First-principles data

sodium copper zirconium fluoride NaCuZr2F11 (space group P-1, No. 2) / r2SCAN / energy above hull (E_hull) 13 meV/atom / cohesive energy per atom 5.21 eV/atom / mass density 3.78 g/cm^3
BaMgPd intermetallic (space group Pnma, No. 62) / r2SCAN / imaginary dielectric function ε_2 (interband only) at 0.5 eV 57 / imaginary dielectric function ε_2 (interband only) at 0.75 eV 47 / imaginary dielectric function ε_2 (interband only) at 1 eV 36 / imaginary dielectric function ε_2 (interband only) at 1.25 eV 24 / imaginary dielectric function ε_2 (interband only) at 1.5 eV 17 / imaginary dielectric function ε_2 (interband only) at 2 eV 9.5
calcium lanthanum yttrium sulfide CaLaY2S4 (space group P2/m, No. 10) / r2SCAN / La quadrupolar coupling constant C_Q (absolute value) 7.75 MHz / highest NQR transition frequency for La 1.63 MHz
francium uranium fluoride Fr2UF7 (space group C2/c, No. 15) / r2SCAN+U / energy above hull (E_hull) 0.0 meV/atom / mass density 7.06 g/cm^3
C16H13BrN2O2 (space group P-1, No. 2) / HSE06 / calculated band gap 4.84 eV
hafnium zirconium boride HfZrB3 (space group Cmcm, No. 63) / r2SCAN / imaginary dielectric function ε_2 (interband only) at 0.5 eV 21 / imaginary dielectric function ε_2 (interband only) at 0.75 eV 25 / imaginary dielectric function ε_2 (interband only) at 1 eV 28 / imaginary dielectric function ε_2 (interband only) at 1.25 eV 23 / imaginary dielectric function ε_2 (interband only) at 1.5 eV 19 / imaginary dielectric function ε_2 (interband only) at 2 eV 17
Nb5Pt4Cu intermetallic (space group P4/mmm, No. 123) / r2SCAN / plasma energy ħω_p 5.82 eV / √⟨v_F²⟩ 5.88 ×10⁵ m/s / product of electrical resistivity ρ and carrier mean free path λ 9.46 ×10⁻¹⁶ Ω m² / ħω_p,min 4.05 eV / plasma frequency along the direction where it is highest 6.53 eV / product of bulk resistivity and mean free path (ρ_0λ) along the optimal axis 7.74 ×10⁻¹⁶ Ω m²
YBiCu2O2Se2 (space group P4mm, No. 99) / r2SCAN / electron effective mass for density of states calculations 0.25 m_0 / effective density of states for electrons at T = 300 K 3.1e+18 cm⁻³ / energy separation to the next conduction band 1.37 eV / hole effective mass m_h* 1.7 m_0 / hole DOS effective mass 7.5 m_0 / VB effective density of states at 300 K 5.2e+20 cm⁻³
RuIr2 intermetallic (space group P-3m1, No. 164) / r2SCAN / density of states at the Fermi level with spin-orbit coupling 0.90 per eV per atom / binding energy per atom relative to free atoms (SOC included) 6.32 eV/atom
tin sesquiselenide (Sn2Se3) (space group Pnma, No. 62) / r2SCAN+rVV10 / m_e*[001] 0.55 m_0 / effective electron mass in the a direction 0.59 m_0 / conduction-band effective mass along b 0.68 m_0
Nb2Rh4Zn3 intermetallic (space group C2/m, No. 12) / r2SCAN / heat of formation -0.50 eV/atom
Zn2Ga5Al2 intermetallic (space group Ima2, No. 46) / r2SCAN / real part of the relative permittivity at 633 nm -39 / imaginary part of the relative permittivity at 633 nm 35